When an I atom (bonded to Ti, and to Si of the surface; one of 3 alike) of intact adsorbed TiI4 on clean (100) surface of silicon with p(2×2) ordering of buckled dimers (surface coverage 0.85 nm⁻²) is calculated with PBEsol ΔSCF on r2SCAN+rVV10 geometries (remark: its lab check passed, but had no case like this; at best metastable, as a reacted form is lower; less sure, as electrons probably drifted into a level that the hole pulls down), the core-level I 3d5/2 binding energy (from the vacuum level of the adsorbate-free surface, calibrated to one measured line) is 625.11 eV.
When an I atom (bonded to Ge of the surface) of reacted SiH2I2 (split into H3IO2Si (with H2O2 from the slab, with no bond to the surface), H (on Ge) and I (on Ge)) on OH- and H-passivated Ge(100)-2×1 (one of each per dimer, OH lining one side of the row and H the other) (surface coverage 0.78 nm⁻²) is calculated with HSE06 ΔSCF on r2SCAN+rVV10 geometries (remark: its lab check passed, but had no case like this; other products may be lower), the core-level I 3d5/2 binding energy (from the vacuum level of the adsorbate-free surface, calibrated to one measured line) is 624.39 eV.